r2SCAN+rVV10 predicts that a film of monoclinic Nb2Se(001) on rhombohedral RbSmS2(0001) (remark: this method failed a lab check: work of separation) has a work of separation of 0.350 J/m².